Simulation summary

transition-state theory on r2SCAN+rVV10 predicts that the reaction O-H* + AlMe2(OiPr) → O-AlMe2* + iPrOH (AlMe2(OiPr) = isopropoxodimethylaluminium) on methyl-functionalized amorphous SiO2 (model of SiOCH) with 2.8 Si-CH3/nm² and 1.4 OH/nm² (at a gas pressure of 10 Pa, in a 1.45 nm² simulation cell) (remark: not checked against measurements; an upper limit; one patch of a glass that a learned potential made; the slab may have a lower form) has an Arrhenius activation energy for desorption of the gaseous product at 250 °C of 1.35 eV, a log10 of the frequency factor for desorption of the gaseous product in s⁻¹ at 250 °C of 18.1 and a log10[k_des(product) (s⁻¹)] at 250 °C of 5.1.